Computed values

Q: What does DFT-PBEsol give for Zr$_{2}$N in P$\bar{3}$m1, no. 164?
A: The ρ$_{0λ}$ within the basal plane is 9.867 10⁻¹⁶ Ω m² and the c-axis resistivity scaling figure of merit (ρ$_{0λ}$) is 8.107 10⁻¹⁶ Ω m².